Computed values

Compound & System & Theory & Remark & BDE at 0 K [eV] \\
\hline
the gas-phase dissociation C4H2 → C2H + C2H & parent molecule: butadiyne & r2SCAN-D4//ωB97X-D3(BJ) & not checked against measurements & 6.98 \\
the gas-phase dissociation Ta(O)Me3 → TaMe3 + O & - & ωB97M-V//ωB97X-D3(BJ) & not checked against measurements; a ground state's spin is unsure; spin-contaminated & 8.54 \\
gas-phase dissociation Ru(EtCp)Me(CO)2 → Ru(EtCp)(CO)2 + CH3 & - & r2SCAN-D4//ωB97X-D3(BJ) & not checked against measurements & 2.15 \\
gas-phase dissociation Rh(C5Me5) → Rh + C5Me5 & - & ωB97M-V//ωB97X-D3(BJ) & not checked against measurements; a ground state's spin is unsure; an atom's spin-orbit lowering may be too small & 3.06 \\
the gas-phase dissociation C2H5 → CH3CH + H & parent molecule: ethyl radical & ωB97M-V//ωB97X-D3(BJ) & not checked against measurements; a ground state's spin is unsure & 4.59 \\
gas-phase dissociation Ti(CH2SiMe3)Cl3 → Ti(CH2SiMe3)Cl2 + Cl & - & r2SCAN-D4//ωB97X-D3(BJ) & not checked against measurements & 4.51 \\
gas-phase dissociation Zr(MeCp)Me → Zr(MeCp) + CH3 & - & ωB97M-V//ωB97X-D3(BJ) & not checked against measurements; a ground state's spin is unsure & 3.15 \\
gas-phase dissociation SiF2(SMe) → SiF2 + SMe & - & r2SCAN-D4//ωB97X-D3(BJ) & not checked against measurements & 1.91 \\